V_O near the a-Al2O3/a-InGa3Zn2O8 interface, at a depth of 0.3 Å in amorphous InGa3Zn2O8 from interface 1
functional: DFT-r2SCAN
remark: one site in one model; one charge is only metastable; the glass itself may hold the carrier; includes a wider rearrangement of the stack; a lower structure may be missing; the same calculation in HSE06 missed its lab check
(+2/+1) charge transition level above the a-InGa3Zn2O8 VBM: 2.19 eV
(+2/0) charge transition level above the a-InGa3Zn2O8 VBM: 1.72 eV

oxygen vacancy with incorporated nitrogen near the interface between amorphous HfO2 and the amorphous InGa3Zn2O8 beneath it, at a depth of 2.5 Å in amorphous InGa3Zn2O8 from interface 1
functional: TASK
remark: one site in one model; includes a wider rearrangement of the stack; the same calculation in HSE06 missed its lab check
(+1/0) charge transition level above the a-InGa3Zn2O8 VBM: 1.17 eV
(0/-1) charge transition level above the a-InGa3Zn2O8 VBM: 1.33 eV